At the PBEsol level, TiNi4Ga (Cmmm) shows a volume of 12.3 Å³ per atom.